First-principles data

Within HSE06, cubic Cd6O8Pb (#225) is found to have a volume per atom of 13.9 A^3/atom.